* SnZnS2 in Pm: DFT-PBEsol theoretical density 4.518 g/cm^3, mean NN distance 2.403 angstrom, length of lattice vector a 3.905 angstrom, lattice parameter b 3.918 angstrom, unit-cell parameter c 6.221 angstrom, cell angle beta (conventional cell) 106.6 deg
* ordered In0.5Ga0.5Te in P-6m2: PBE+D3(BJ) theoretical density 5.602 g/cm^3, mean NN distance 2.694 angstrom, length of lattice vector a 4.191 angstrom, unit-cell parameter c 17.14 angstrom, average nearest-neighbor distance at the 3-coordinate Te site 2.773 angstrom
* Tl2PBr in P4/mmm: DFT-PBEsol theoretical density 8.640 g/cm^3, mean NN distance 3.197 angstrom, length of lattice vector a 5.397 angstrom, unit-cell parameter c 3.429 angstrom, average nearest-neighbor distance at the 8-coordinate Tl site 3.197 angstrom
* Pt2HfSr in Amm2: DFT (LDA) theoretical density 13.10 g/cm^3, mean NN distance 2.755 angstrom, length of lattice vector a 4.508 angstrom, lattice parameter b 3.430 angstrom, unit-cell parameter c 10.76 angstrom, average nearest-neighbor distance at the 5-coordinate Sr site 2.925 angstrom
* TiMoN2F4 in Amm2: PBE+D3(BJ) theoretical density 3.436 g/cm^3, mean NN distance 1.789 angstrom, length of lattice vector a 5.936 angstrom, lattice parameter b 8.056 angstrom, unit-cell parameter c 5.010 angstrom, average nearest-neighbor distance at the 4-coordinate Ti site 1.836 angstrom
* zinc-blende CdTe in F-43m: DFT-PBEsol theoretical density 5.799 g/cm^3, mean NN distance 2.816 angstrom, length of lattice vector a 6.502 angstrom, average nearest-neighbor distance at the 4-coordinate Te site 2.816 angstrom; vs measured: density = 5.86 g/cm³ (cubic), a = 6.48 Å (zincblende, 300 K)
* ordered TlCdCl1.5I1.5 in P-4m2: DFT-PBE theoretical density 4.852 g/cm^3, mean NN distance 2.941 angstrom, length of lattice vector a 5.029 angstrom, unit-cell parameter c 15.16 angstrom, average nearest-neighbor distance at the 12-coordinate Tl site 4.038 angstrom
* wurtzite gallium antimonide in P63mc: DFT-PBEsol (remark: doubtful) theoretical density 5.575 g/cm^3; vs measured: GaSb (zincblende, F-43m): density = 5.614 g/cm³
* Hg2Cd in P6/mmm: DFT-PBEsol theoretical density 12.46 g/cm^3, mean NN distance 2.976 angstrom, length of lattice vector a 5.148 angstrom, unit-cell parameter c 2.984 angstrom, average nearest-neighbor distance at the 14-coordinate Cd site 3.277 angstrom
* γ'-molybdenum monocarbide in P63/mmc: DFT-PBEsol theoretical density 8.750 g/cm^3, mean NN distance 2.181 angstrom, length of lattice vector a 2.892 angstrom, unit-cell parameter c 11.31 angstrom, average nearest-neighbor distance at the 6-coordinate C site 2.188 angstrom; vs measured: a = 2.932, c = 10.97 Å (γ', TiAs type, 298 K); MoC (phase not stated): density = 9.15 g/cm³ (calculated from X-ray cell)
* YSc4GaN6 in P4mm: DFT-PBEsol theoretical density 5.043 g/cm^3, mean NN distance 2.156 angstrom, length of lattice vector a 3.189 angstrom, unit-cell parameter c 13.68 angstrom, average nearest-neighbor distance at the 6-coordinate Ga site 2.293 angstrom
* LiSi2C4 in Amm2: DFT-PBE theoretical density 2.117 g/cm^3, mean NN distance 1.690 angstrom, length of lattice vector a 3.884 angstrom, lattice parameter b 4.993 angstrom, unit-cell parameter c 8.991 angstrom, average nearest-neighbor distance at the 4-coordinate Si site 2.150 angstrom
* Pb2SrTeO6 in Fm-3m: DFT-PBE theoretical density 7.652 g/cm^3, mean NN distance 2.194 angstrom, length of lattice vector a 8.572 angstrom, average nearest-neighbor distance at the 6-coordinate Sr site 2.357 angstrom
* Ti3CN2 in C2/m, C2/m order: DFT-r2SCAN theoretical density 5.222 g/cm^3, mean NN distance 2.118 angstrom, length of lattice vector a 5.226 angstrom, lattice parameter b 9.051 angstrom, unit-cell parameter c 5.238 angstrom, cell angle beta (conventional cell) 109.5 deg
* AlSb in F-43m: DFT-PBE theoretical density 4.081 g/cm^3, mean NN distance 2.699 angstrom, length of lattice vector a 6.232 angstrom, average nearest-neighbor distance at the 4-coordinate Al site 2.699 angstrom; vs measured: density = 4.3 g/cm³, a = 6.136 Å (sphalerite, 298 K)
* KBiZr2O6 in Amm2: DFT-PBE theoretical density 5.895 g/cm^3, mean NN distance 2.153 angstrom, length of lattice vector a 8.371 angstrom, lattice parameter b 5.863 angstrom, unit-cell parameter c 6.044 angstrom, mean first-shell distance at the Bi site 2.165 angstrom